Simulation summary

When an H atom (neighbours Zn at 1.67 Å (which has 3 O), In at 1.89 Å (2 O); nearest O at 2.85 and 2.98 Å) at an O vacancy holding one H (charge -1; as H on metal; the missing O was bonded to 2 In and 2 Zn; nearest metals In at 1.5 Å, In at 2.1 Å, Zn at 2.5 Å, Zn at 2.6 Å and Ga at 3.9 Å) in low-density amorphous InGaZnO4 (5.24 g/cm³) is calculated with HSE06 on r²SCAN geometries (remark: such values missed their lab check, which had only other elements; a learned potential made the glass; metals trap two of the electrons, and in HSE06 such forms are almost never as stable as charge +1), the C_Q (e²qQ/h) of ²H is 0.079 MHz and the asymmetry parameter η of the electric field gradient tensor is 0.11.